First-principles data

PBEsol run on praseodymium trihydride (C2/m) finished: density ρ = 5.94 g/cm^3, formation energy with respect to competing phases = 10 meV atom⁻¹ [observed: PrH3 (amorphous): density = 5.5 g/cm³]